Relaxed structures from a DFT study of interstitial Si near the interface of SiO2 on Si3N4

They can include metastable forms and reference structures, such as a clean host or a free molecule. Learned potentials proposed many of the starting structures, and made any amorphous part.

A periodic cell (H11N81O75Si98), relaxed in r2SCAN:
265
Lattice="11.3 0 0 0 11.3 0 0.0291 0.0511 25.4063" pbc="T T T"
O 6.283 10.134 0.11
Si 6.845 8.609 0.218
N 1.776 6.45 0.322
Si 3.194 9.729 0.278
O 9.031 5.845 0.359
N 10.7 7.862 0.425
O 10.469 10.582 0.363
Si 9.633 2.242 0.709
O 4.967 5.917 0.797
N 4.168 8.36 0.787
O 11.091 2.938 0.928
N 1.658 9.265 0.859
Si 1.153 2.001 1.085
Si 6.11 4.806 1.095
N 3.767 11.145 1.061
N 8.304 3.098 1.293
Si 3.475 3.82 1.334
Si 5.503 10.916 1.259
Si 10.008 6.605 1.404
N 6.27 1.039 1.613
O 2.554 2.532 1.698
N 5.086 3.513 1.731
N 6.615 7.96 1.808
N 9.264 0.876 1.87
Si 10.611 11.125 1.923
N 11.211 5.512 2.003
Si 1.532 6.134 1.956
Si 7.773 1.599 2.09
N 0.663 0.887 2.255
N 2.719 4.966 2.332
N 7.107 5.292 2.432
Si 5.019 8.417 2.354
Si 1.309 9.2 2.57
Si 5.523 2.158 2.727
Si 8.038 3.901 2.801
N 5.198 10.057 2.774
Si 7.397 6.94 2.945
N 9.152 7.119 2.885
H 10.279 9.035 2.935
N 10.985 9.763 2.88
Si 3.753 11.027 2.87
N 1.495 7.552 3.054
N 7.076 2.555 3.419
Si 10.984 4.639 3.464
H 3.645 6.88 3.491
N 2.381 10.199 3.509
N 4.311 1.27 3.627
N 9.492 3.872 3.734
N 4.413 7.505 3.69
N 0.882 3.451 3.756
Si 0.708 1.722 3.862
Si 2.391 4.263 3.856
H 9.721 1.882 4.14
N 10.473 1.319 4.504
Si 9.675 6.761 4.533
N 11.177 6.036 4.637
N 6.848 7.411 4.57
N 2.436 5.697 4.723
Si 1.366 6.951 4.713
N 1.978 1.173 4.909
N 3.453 3.553 4.994
Si 3.545 1.887 5.103
N 8.466 5.592 5.126
Si 1.91 10.749 5.104
Si 5.269 7.247 5.159
H 7.433 2.464 5.257
Si 9.044 4.047 5.455
N 0.354 10.467 5.709
N 9.284 7.839 5.84
Si 10.305 0.368 5.857
Si 7.813 6.889 5.92
N 8.106 2.728 5.986
Si 3.333 5.029 5.955
N 4.895 5.703 6.017
N 1.885 7.751 6.187
N 3.117 10.194 6.227
H 10.885 5.017 6.347
H 5.629 10.727 6.349
N 8.956 10.733 6.361
N 10.219 4.304 6.622
N 5.111 8.321 6.556
N 4.235 1.567 6.664
Si 3.394 8.573 6.777
Si 9.334 9.124 6.923
Si 4.366 11.162 6.933
N 10.768 0.88 7.4
N 2.289 5.231 7.357
Si 5.835 5.311 7.427
N 7.041 6.601 7.397
Si 0.404 10.69 7.414
Si 7.531 2.511 7.592
N 6.117 3.586 7.641
Si 1.844 6.86 7.732
N 7.774 9.199 7.839
Si 6.389 8.186 7.873
Si 8.095 10.943 7.895
N 6.877 0.891 7.955
N 10.803 9.335 7.975
Si 4.715 2.602 8.053
N 1.663 0.253 8.204
Si 10.287 3.817 8.219
N 0.611 3.173 8.252
N 3.187 7.762 8.309
Si 0.542 1.524 8.525
N 8.993 2.732 8.543
Si 1.963 4.099 8.59
N 4.297 10.859 8.658
N 3.293 3.143 8.839
N 4.931 5.598 8.831
N 0.606 7.034 8.942
Si 5.716 0.419 9.235
Si 0.271 8.681 9.339
Si 4.324 7.078 9.414
Si 2.692 10.971 9.42
N 8.953 11.255 9.369
N 10.198 4.941 9.513
N 5.669 8.185 9.476
H 5.283 5.04 9.601
N 5.148 1.923 9.662
Si 9.444 1.586 9.778
N 1.728 9.613 9.939
H 9.374 4.839 10.089
N 1.657 4.872 10.1
N 11.171 1.423 10.174
Si 0.21 5.807 10.151
N 6.482 10.726 10.347
Si 3.639 2.36 10.367
N 2.606 0.973 10.639
Si 8.032 0.042 10.816
N 10.884 8.801 10.912
Si 5.927 9.186 10.854
N 8.265 1.767 11.005
N 3.812 6.539 10.968
H 8.744 7.188 10.986
Si 2.871 5.086 11.255
Si 1.011 1.013 11.433
Si 1.129 9.342 11.525
N 3.641 3.569 11.627
Si 9.915 7.647 11.742
N 11.097 6.343 11.769
N 4.501 9.121 11.868
O 7.113 8.905 11.974
Si 3.721 7.636 12.273
N 2.007 8.112 12.44
N 0.869 10.816 12.361
N 8.582 11.114 12.459
O 2.14 5.513 12.646
Si 8.601 1.647 12.684
O 1.107 2.048 12.716
O 5.669 4.669 12.876
Si 1.07 6.696 12.864
Si 7.396 10.107 13.092
N 5.939 11.092 13.089
N 9.782 2.656 13.153
Si 4.402 3.659 13.197
N 9.552 8.245 13.317
Si 4.571 10.133 13.279
O 3.233 10.989 13.428
H 10.112 9.066 13.532
O 7.38 1.956 13.73
Si 11.254 2.681 13.698
N 4.611 6.989 13.689
O 4.813 2.206 13.764
Si 5.994 5.926 13.856
O 7.402 6.781 13.876
Si 1.688 10.809 13.869
Si 6.03 1.188 14.064
O 0.708 3.942 14.368
O 3.455 4.319 14.39
O 0.697 6.902 14.44
Si 8.353 7.97 14.519
N 7.51 9.48 14.703
O 1.25 9.502 14.769
N 4.766 9.45 14.867
Si 2.108 3.953 15.216
Si 4.416 7.83 15.183
O 11.205 1.613 15.331
O 6.14 5.116 15.267
Si 1.38 8.012 15.416
Si 1.568 1.044 15.525
O 6.064 0.487 15.554
O 2.424 2.409 15.612
Si 6.157 10.129 15.633
O 2.912 7.626 15.704
O 9.042 7.672 15.965
O 5.46 7.303 16.325
O 1.665 4.816 16.545
Si 6.197 5.894 16.673
Si 10.504 1.804 16.886
O 10.335 5.605 16.888
O 0.711 8.01 16.887
O 8.908 1.716 16.992
Si 9.163 6.663 17.232
O 6.09 9.783 17.221
O 7.677 6.021 17.312
O 11.071 3.197 17.395
Si 0.278 4.727 17.433
Si 1.48 0.361 17.679
O 5.351 5.038 17.712
O 11.16 0.617 17.78
O 1.94 10.144 17.961
Si 1.095 8.8 18.253
O 6.956 0.555 18.432
Si 8.009 1.742 18.363
O 4.619 2.727 18.354
O 7.223 3.156 18.423
Si 5.858 10.696 18.535
O 4.419 0.113 18.637
O 2.247 1.425 18.628
Si 5.763 3.823 18.675
O 9.491 7.28 18.715
O 10.996 9.352 18.827
O 0.512 5.106 18.979
Si 3.801 1.537 19.064
O 1.946 7.884 19.262
O 9.006 1.471 19.606
Si 9.824 8.592 19.621
O 8.458 9.423 19.75
O 5.974 9.839 19.909
O 5.79 4.482 20.148
O 3.849 6.356 20.297
O 3.869 1.921 20.632
Si 0.713 4.814 20.559
Si 2.499 7.196 20.619
O 1.821 3.634 20.669
Si 7.297 9.764 20.837
Si 8.95 0.9 21.129
Si 4.887 5.41 21.119
O 10.423 8.543 21.145
O 1.345 6.186 21.173
O 10.618 4.384 21.302
O 10.211 11.231 21.442
O 7.639 11.258 21.417
Si 3.105 3.063 21.484
O 2.876 8.318 21.733
O 8.954 2.271 21.994
O 4.029 4.313 21.957
O 5.83 6.337 22.027
O 7.173 8.63 21.985
Si 10.777 9.852 22.088
O 1.077 10.127 22.227
Si 9.996 3.418 22.483
O 2.596 2.314 22.795
Si 6.792 7.315 22.883
Si 2.154 9.134 22.926
O 11.24 2.574 23.058
O 8.114 6.464 23.301
O 10.116 9.516 23.515
Si 1.383 2.842 23.698
O 9.253 4.225 23.678
O 1.442 4.525 23.742
O 1.225 8.114 23.779
O 3.652 6.491 23.984
O 3.165 9.804 24.021
Si 8.325 5.316 24.444
N 6.081 7.747 24.378
Si 2.51 5.452 24.569
H 9.525 1.773 24.758
O 1.513 1.81 24.94
O 6.897 4.764 25.028
Si 4.668 7.14 25.12
Si 9.938 9.272 25.099
O 3.343 4.204 25.187
O 8.418 8.858 25.321
Si 1.054 7.976 25.376

A periodic cell (H11N81O75Si98, charge -1, net moment 1 μB), relaxed in r2SCAN:
265
Lattice="11.3 0 0 0 11.3 0 0.0291 0.0511 25.4063" pbc="T T T"
O 6.288 10.1 0.098
Si 6.854 8.577 0.213
N 1.774 6.423 0.321
Si 3.203 9.691 0.284
O 9.036 5.833 0.356
N 10.704 7.836 0.423
O 10.486 10.553 0.362
Si 9.647 2.212 0.71
O 4.982 5.881 0.783
N 4.178 8.321 0.775
O 11.107 2.91 0.909
N 1.67 9.226 0.872
Si 1.17 1.974 1.08
Si 6.124 4.773 1.098
N 3.779 11.105 1.057
N 8.323 3.072 1.296
Si 5.517 10.882 1.255
Si 3.483 3.806 1.35
Si 10.015 6.582 1.414
N 6.287 1.006 1.598
O 2.565 2.512 1.691
N 5.098 3.48 1.721
N 6.628 7.919 1.792
N 9.277 0.844 1.862
Si 10.631 11.097 1.927
N 11.214 5.487 2.005
Si 1.536 6.109 1.963
Si 7.786 1.57 2.088
N 0.678 0.861 2.244
N 2.73 4.961 2.337
Si 5.031 8.37 2.345
N 7.121 5.265 2.432
Si 1.327 9.15 2.592
Si 5.53 2.121 2.72
Si 8.049 3.873 2.808
N 5.215 10.009 2.759
N 9.165 7.108 2.884
N 11.003 9.73 2.879
Si 3.77 10.975 2.869
Si 7.41 6.917 2.953
H 10.288 9.013 2.954
N 1.524 7.502 3.075
N 7.085 2.521 3.411
Si 10.998 4.622 3.481
H 3.683 6.804 3.477
N 2.395 10.161 3.516
N 4.339 1.196 3.6
N 9.497 3.861 3.746
N 4.421 7.463 3.673
N 0.9 3.438 3.752
Si 0.723 1.711 3.853
Si 2.425 4.253 3.869
H 9.751 1.925 4.157
N 10.481 1.31 4.484
Si 9.697 6.759 4.541
N 11.194 6.017 4.64
N 6.853 7.425 4.558
N 3.563 3.498 4.846
N 2.475 5.615 4.824
Si 1.421 6.88 4.751
N 1.992 1.154 4.879
Si 3.569 1.853 5.051
N 8.469 5.604 5.113
Si 1.914 10.736 5.107
Si 5.271 7.224 5.155
H 7.457 2.438 5.267
Si 9.036 4.058 5.466
N 0.352 10.481 5.711
N 9.298 7.849 5.835
Si 10.303 0.383 5.854
Si 7.817 6.905 5.912
N 8.127 2.718 5.989
N 4.939 5.7 5.987
Si 3.434 4.846 6.061
N 1.883 7.758 6.188
N 3.111 10.197 6.24
H 10.865 5.046 6.377
H 5.614 10.723 6.364
N 8.956 10.747 6.359
N 5.106 8.317 6.546
N 4.22 1.573 6.628
N 10.186 4.343 6.647
Si 3.392 8.571 6.775
Si 9.335 9.139 6.921
Si 4.355 11.185 6.938
N 10.764 0.901 7.395
N 2.242 5.251 7.397
Si 5.848 5.317 7.408
N 7.055 6.627 7.394
Si 0.404 10.715 7.414
Si 7.523 2.526 7.6
N 6.171 3.621 7.648
Si 1.834 6.868 7.737
N 7.773 9.216 7.836
N 6.881 0.906 7.94
Si 4.595 2.794 7.919
Si 6.387 8.2 7.859
Si 8.087 10.96 7.893
N 10.8 9.363 7.979
N 1.653 0.282 8.214
Si 10.25 3.85 8.242
N 0.557 3.205 8.28
N 3.178 7.78 8.316
Si 0.529 1.554 8.525
N 8.986 2.743 8.559
Si 1.906 4.135 8.621
N 4.288 10.9 8.662
N 4.952 5.62 8.826
N 3.191 3.134 8.878
N 0.597 7.067 8.961
Si 5.694 0.513 9.209
Si 0.267 8.71 9.342
Si 4.322 7.09 9.403
Si 2.694 11.001 9.423
N 8.939 11.271 9.379
N 10.158 4.989 9.526
N 5.659 8.216 9.467
N 5.131 2.018 9.602
H 5.312 5.061 9.593
Si 9.442 1.6 9.783
N 1.723 9.64 9.944
N 1.604 4.89 10.146
H 9.334 4.888 10.102
N 11.168 1.43 10.183
Si 0.18 5.844 10.162
N 6.44 10.796 10.346
Si 3.639 2.377 10.352
N 2.617 0.973 10.665
Si 8.001 0.078 10.811
Si 5.904 9.24 10.826
N 10.876 8.835 10.918
N 8.265 1.799 11.014
N 3.797 6.553 10.963
H 8.733 7.23 10.989
Si 2.847 5.1 11.262
Si 1.018 1.024 11.428
Si 1.124 9.367 11.525
N 3.62 3.586 11.638
Si 9.905 7.687 11.743
N 11.074 6.378 11.787
N 4.489 9.143 11.867
O 7.094 8.947 11.95
Si 3.711 7.654 12.26
N 2 8.137 12.45
N 0.859 10.834 12.373
N 8.563 11.142 12.46
Si 8.587 1.667 12.689
O 1.094 2.065 12.715
O 2.135 5.545 12.665
O 5.665 4.682 12.877
Si 1.057 6.724 12.867
Si 7.379 10.13 13.082
N 5.921 11.111 13.103
N 9.758 2.678 13.189
Si 4.389 3.677 13.191
N 9.539 8.287 13.318
Si 4.556 10.147 13.277
H 10.073 9.13 13.515
O 3.225 11.008 13.45
O 7.364 1.974 13.738
Si 11.245 2.706 13.682
N 4.607 7.006 13.685
O 4.799 2.228 13.779
Si 5.989 5.945 13.845
O 7.398 6.803 13.867
Si 1.678 10.824 13.872
Si 6.014 1.208 14.07
O 0.7 3.955 14.374
O 3.452 4.337 14.401
O 0.679 6.925 14.446
Si 8.342 7.996 14.512
N 7.496 9.501 14.698
O 1.243 9.524 14.788
N 4.753 9.461 14.871
Si 2.103 3.967 15.216
Si 4.407 7.84 15.178
O 11.199 1.617 15.347
O 6.147 5.137 15.26
Si 1.372 8.028 15.416
Si 1.559 1.058 15.524
O 6.049 0.504 15.564
O 2.414 2.424 15.622
Si 6.144 10.146 15.625
O 2.904 7.634 15.703
O 9.028 7.687 15.962
O 5.442 7.31 16.331
O 1.653 4.823 16.551
Si 6.191 5.905 16.667
Si 10.503 1.804 16.892
O 10.325 5.616 16.885
O 0.709 8.018 16.893
O 8.906 1.699 17
Si 9.154 6.676 17.225
O 6.095 9.79 17.216
O 7.667 6.037 17.317
O 11.045 3.207 17.405
Si 0.264 4.734 17.432
Si 1.482 0.367 17.676
O 5.353 5.032 17.701
O 11.165 0.628 17.797
O 1.942 10.15 17.968
O 4.632 2.714 18.337
Si 1.098 8.806 18.257
O 6.949 0.558 18.449
Si 8.01 1.736 18.369
O 7.232 3.155 18.422
Si 5.859 10.69 18.535
O 4.418 0.102 18.642
O 2.255 1.429 18.626
Si 5.768 3.818 18.662
O 9.489 7.288 18.709
O 11 9.358 18.834
O 0.5 5.11 18.98
Si 3.809 1.534 19.056
O 1.946 7.887 19.265
O 9.005 1.463 19.614
Si 9.826 8.593 19.62
O 8.462 9.429 19.747
O 5.978 9.829 19.908
O 5.786 4.473 20.136
O 3.846 6.347 20.288
O 3.882 1.925 20.622
Si 0.714 4.806 20.556
Si 2.498 7.189 20.618
O 1.829 3.632 20.656
Si 7.301 9.754 20.838
Si 8.953 0.887 21.136
Si 4.887 5.403 21.111
O 10.42 8.531 21.143
O 1.344 6.179 21.17
O 10.624 4.367 21.302
O 7.64 11.246 21.424
O 10.214 11.215 21.444
Si 3.108 3.058 21.476
O 2.881 8.303 21.737
O 8.96 2.257 22
O 4.032 4.307 21.951
O 5.838 6.329 22.007
O 7.185 8.61 21.977
Si 10.781 9.836 22.092
O 1.082 10.107 22.223
Si 10.009 3.401 22.488
O 2.602 2.298 22.78
Si 6.803 7.293 22.878
Si 2.155 9.115 22.933
O 11.255 2.552 23.049
O 8.12 6.434 23.289
O 10.123 9.499 23.515
Si 1.396 2.821 23.698
O 9.272 4.21 23.681
O 1.452 4.502 23.732
O 1.225 8.096 23.782
O 3.656 6.461 23.979
O 3.167 9.782 24.024
Si 8.335 5.295 24.448
N 6.089 7.719 24.367
Si 2.513 5.428 24.577
H 9.53 1.752 24.756
O 1.531 1.783 24.931
O 6.912 4.733 25.025
Si 4.678 7.106 25.113
Si 9.947 9.247 25.102
O 3.34 4.18 25.197
O 8.424 8.835 25.3
Si 1.058 7.951 25.383

A periodic cell (H11N81O75Si98), relaxed in r2SCAN:
265
Lattice="11.3 0 0 0 11.3 0 0.0291 0.0511 25.4063" pbc="T T T"
O 6.286 10.129 0.109
Si 6.849 8.606 0.231
N 1.778 6.437 0.32
Si 3.196 9.718 0.273
O 10.486 10.576 0.34
O 8.997 5.881 0.366
N 10.711 7.851 0.443
Si 9.636 2.241 0.684
O 4.973 5.913 0.79
N 4.167 8.353 0.789
O 11.096 2.929 0.918
N 1.66 9.254 0.851
Si 1.158 1.99 1.067
Si 6.113 4.799 1.079
N 3.766 11.137 1.054
N 8.306 3.093 1.276
Si 3.477 3.814 1.325
Si 5.5 10.909 1.253
Si 10.002 6.602 1.408
N 6.265 1.033 1.598
O 2.555 2.526 1.683
N 5.087 3.507 1.723
N 9.261 0.866 1.835
N 6.608 7.953 1.816
Si 1.524 6.12 1.948
Si 10.613 11.12 1.899
N 11.202 5.498 1.993
Si 7.772 1.591 2.063
N 0.673 0.871 2.23
N 2.716 4.957 2.326
N 7.104 5.281 2.423
Si 5.013 8.411 2.353
Si 1.302 9.186 2.555
Si 5.52 2.15 2.714
Si 8.036 3.892 2.784
N 5.196 10.052 2.771
Si 7.39 6.927 2.941
N 9.145 7.113 2.886
H 10.27 9.034 2.928
N 10.98 9.758 2.86
Si 3.75 11.018 2.859
N 1.483 7.538 3.048
N 7.077 2.543 3.398
Si 10.98 4.622 3.45
H 3.627 6.875 3.469
N 2.38 10.182 3.491
N 4.307 1.262 3.618
N 0.877 3.434 3.743
N 9.487 3.858 3.722
N 4.397 7.492 3.679
Si 0.708 1.705 3.83
Si 2.384 4.248 3.845
H 9.722 1.884 4.081
N 10.46 1.298 4.436
Si 9.664 6.74 4.525
N 11.166 6.014 4.627
N 6.83 7.396 4.566
N 2.42 5.678 4.719
Si 1.351 6.933 4.704
N 1.966 1.153 4.892
N 3.443 3.536 4.984
Si 3.532 1.871 5.092
N 8.447 5.575 5.107
Si 5.249 7.226 5.144
Si 1.9 10.726 5.078
H 7.416 2.471 5.187
Si 9.031 4.035 5.437
N 0.335 10.428 5.657
Si 10.287 0.329 5.768
N 9.275 7.805 5.835
N 8.067 2.725 5.941
Si 3.318 5.007 5.949
Si 7.795 6.867 5.91
N 4.877 5.686 6.009
N 1.866 7.729 6.181
N 3.092 10.171 6.216
H 10.874 5.004 6.321
N 8.927 10.707 6.263
H 5.573 10.694 6.408
N 5.082 8.299 6.535
N 10.197 4.307 6.613
N 4.195 1.555 6.667
Si 3.371 8.551 6.767
Si 9.311 9.111 6.884
Si 4.302 11.154 6.956
N 10.755 0.886 7.291
N 2.288 5.211 7.358
Si 5.803 5.3 7.424
N 7.019 6.579 7.388
Si 0.38 10.675 7.362
Si 7.48 2.517 7.533
N 6.076 3.575 7.634
Si 1.836 6.837 7.721
N 7.719 9.189 7.745
Si 8 10.928 7.744
Si 6.351 8.165 7.836
N 6.813 0.901 7.904
N 10.779 9.326 7.94
N 1.655 0.247 8.13
Si 4.688 2.58 8.065
N 0.601 3.193 8.244
Si 10.269 3.829 8.211
N 3.176 7.737 8.3
Si 0.55 1.531 8.387
N 8.942 2.755 8.476
Si 1.967 4.1 8.609
N 4.238 10.879 8.688
N 4.91 5.583 8.838
N 3.279 3.126 8.852
N 0.599 7.006 8.929
Si 5.684 0.412 9.226
N 8.906 11.219 9.175
Si 0.261 8.661 9.296
Si 4.308 7.066 9.417
N 5.645 8.18 9.443
Si 2.618 11.017 9.426
N 10.229 4.9 9.55
Si 9.427 1.52 9.569
H 5.275 5.027 9.604
N 5.114 1.902 9.695
N 1.715 9.604 9.87
N 11.109 1.32 9.951
N 1.7 4.864 10.14
H 9.352 4.927 10.051
Si 0.246 5.786 10.173
N 6.506 10.693 10.276
Si 3.587 2.356 10.396
N 2.436 1.053 10.662
Si 8.086 11.248 10.665
Si 5.92 9.177 10.815
N 10.911 8.764 10.879
N 8.457 1.655 10.96
N 3.839 6.564 11
H 8.8 7.123 11.002
Si 2.913 5.093 11.32
Si 0.667 0.946 11.364
Si 1.174 9.302 11.467
N 3.692 3.561 11.67
Si 9.976 7.61 11.736
N 11.168 6.324 11.794
O 7.103 8.816 11.912
N 4.519 9.214 11.86
N 8.772 10.846 12.215
Si 3.772 7.704 12.286
N 0.941 10.763 12.282
N 2.05 8.124 12.42
Si 9.111 1.275 12.479
N 10.818 1.724 12.57
O 2.209 5.518 12.734
O 5.711 4.811 12.84
Si 1.135 6.715 12.899
Si 7.512 10.02 12.978
N 6.147 11.149 12.993
Si 4.574 3.665 13.192
N 9.646 8.211 13.304
Si 4.701 10.266 13.26
H 10.206 9.04 13.488
O 3.324 11.071 13.503
O 8.044 1.749 13.643
O 5.378 2.337 13.632
N 4.662 7.09 13.704
Si 1.739 10.862 13.783
Si 6.515 1.238 13.932
Si 6.031 6.03 13.862
O 7.47 6.834 13.914
Si 0.19 2.104 14.077
O 1.047 3.473 14.177
O 1.238 0.921 14.458
O 3.591 4.077 14.452
O 0.757 7.013 14.457
Si 8.465 8.002 14.522
N 7.702 9.544 14.624
N 5.027 9.538 14.79
O 1.363 9.634 14.777
O 10.32 2.125 15.175
Si 4.519 7.978 15.193
Si 2.213 3.781 15.288
O 6.142 5.207 15.27
O 6.425 0.594 15.444
Si 1.457 8.136 15.42
Si 6.401 10.241 15.576
O 2.999 7.752 15.655
O 9.123 7.779 15.984
O 2.482 2.466 16.16
O 1.562 4.845 16.381
O 5.529 7.41 16.351
Si 6.251 5.985 16.677
Si 10.467 1.938 16.772
O 10.409 5.757 16.922
O 0.795 8.169 16.886
O 0.376 0.915 17.092
Si 1.995 1.219 17.088
O 8.993 1.515 17.25
O 6.41 9.975 17.191
Si 3.282 10.566 17.167
O 7.743 6.108 17.277
Si 9.218 6.776 17.253
Si 0.283 4.774 17.423
O 10.912 3.316 17.455
O 5.47 5.107 17.749
Si 1.111 8.873 18.325
O 2.155 10.065 18.302
O 4.864 2.767 18.411
O 4.416 0.186 18.55
Si 8.089 1.8 18.546
O 7.426 3.288 18.523
Si 5.946 10.782 18.519
O 2.369 1.782 18.607
O 6.879 0.762 18.659
Si 5.941 3.923 18.729
O 9.493 7.404 18.734
O 10.991 9.503 18.786
O 0.613 5.092 18.976
Si 3.888 1.699 19.089
O 1.725 7.766 19.329
Si 9.847 8.729 19.607
O 9.048 1.496 19.797
O 8.474 9.551 19.782
O 5.978 9.9 19.88
O 5.862 4.58 20.196
O 3.8 6.356 20.288
Si 0.722 4.773 20.562
Si 2.424 7.158 20.643
O 3.961 1.96 20.673
O 1.832 3.6 20.721
Si 7.284 9.818 20.857
Si 4.872 5.461 21.125
O 10.459 8.621 21.118
Si 8.918 0.921 21.3
O 10.603 4.337 21.269
O 1.333 6.116 21.259
Si 3.139 3.076 21.517
O 7.592 11.281 21.521
O 10.181 11.271 21.616
O 2.836 8.311 21.719
O 4.047 4.342 21.967
O 5.773 6.417 22.039
O 7.159 8.653 21.972
Si 10.786 9.868 22.138
O 8.898 2.294 22.159
O 1.079 10.157 22.289
Si 10.007 3.433 22.51
O 2.647 2.313 22.827
Si 6.782 7.345 22.881
Si 2.153 9.128 22.93
O 11.261 2.574 23.044
O 8.095 6.47 23.28
O 10.111 9.43 23.529
Si 1.401 2.831 23.691
O 9.324 4.289 23.709
O 1.448 4.511 23.751
O 1.23 8.097 23.778
O 3.654 6.495 23.984
O 3.183 9.781 24.019
Si 8.327 5.339 24.438
N 6.089 7.756 24.388
Si 2.517 5.447 24.563
H 9.53 1.784 24.731
O 1.513 1.788 24.928
O 6.904 4.76 25.013
Si 4.673 7.14 25.118
Si 9.945 9.251 25.115
O 3.36 4.203 25.179
Si 1.058 7.962 25.372
O 8.427 8.859 25.37
